Simulation summary

## ScSi2TaO8 (I-4m2, No. 119)
revTPSS results
effective mass of electrons: 1.72 m₀

## CaSi6N8 (Imm2, No. 44)
PBEsol+D3 results
effective mass of electrons: 1.44 m₀

## Y2CdS4 thiospinel, +1% biaxial strain parallel to (001), zero out-of-plane strain
LDA results
remark: doubtful: the differences between the cells may be largely numerical noise or rounding
effective mass of electrons: 0.20 m₀

## InGaAlP3 (P3m1, No. 156), fixed InGaAlAs3 cell
PBEsol results
effective mass of electrons: 0.06 m₀

## MgZn3O4 (P3m1), -2.4% biaxial strain in the (0001) plane
PBEsol results
remark: doubtful: the differences between the cells may be largely numerical noise or rounding
effective mass of electrons: 0.20 m₀

## ordered Mg0.5Zn0.5O (R-3m, No. 166)
r2SCAN+rVV10 results
effective mass of electrons: 0.31 m₀

## In2AlGaSe6 (P1, No. 1), fixed In2AlGaS6 cell
PBE results
effective mass of electrons: 0.14 m₀

## Mg2CdZn3O6 (P3m1, No. 156), +2.4% biaxial strain parallel to (11-20), zero out-of-plane strain
PBEsol results
effective mass of electrons: 0.21 m₀

## Hf2TiS6 (C2/m)
LAK results
effective mass of electrons: 0.81 m₀

## HfZrSiO6 (P3m1, No. 156)
vdW-DF-cx results
effective mass of electrons: 1.51 m₀

## Cu4In3GaO8 (P2/m)
PBEsol results
effective mass of electrons: 0.47 m₀

## ZrO2 (P42/nmc)
mBJ results
effective mass of electrons: 0.98 m₀

## ordered InSe0.75S0.25 (P-3m1, No. 164), P-3m1 chemical order, 17% hetero-pairs
PBEsol+D3(BJ) results
effective mass of electrons: 0.09 m₀

## moissanite-6H (silicon carbide), +2% (0001) biaxial strain
GFN1-xTB (tight binding) results
effective mass of electrons: 0.62 m₀
measured: unstrained SiC (6H, P63mc): electron mass = 0.69 m_e

## alpha-sodium metaaluminate (R-3m, No. 166), +2.4% biaxial strain parallel to (0001), zero out-of-plane strain
GLLB-SC results
effective mass of electrons: 0.44 m₀

## YTeI, atomically thin sheet
PW91 results
effective mass of electrons: 0.70 m₀

## TiGeO4 (Pmmm, No. 47)
GLLB-SC results
effective mass of electrons: 0.52 m₀

## Ca2ZrTiO6 (P4/mmm, No. 123)
PBE results
remark: doubtful
effective mass of electrons: 0.69 m₀

## MgZn3S2Se2 (P3m1, No. 156), under 2 GPa pressure
PBEsol results
effective mass of electrons: 0.15 m₀

## half-Heusler lithium zinc phosphide
PBE results
effective mass of electrons: 0.32 m₀

## ordered AlAs0.5Sb0.5 (R3m, No. 160), -0.8% (0001) biaxial strain
PBE+D3 results
effective mass of electrons: 0.09 m₀

## LiGaO2 (Pna21)
GLLB-SC results
effective mass of electrons: 0.46 m₀

## CdZn3S2Se2 (Cmm2, No. 35), +2.4% (100) biaxial strain
PBEsol results
effective mass of electrons: 0.11 m₀

## Cu6SnMoS8 (Pm, No. 6)
PBE+U results
remark: doubtful: the gap is so narrow that the bands may be inverted
effective mass of electrons: 1.28 m₀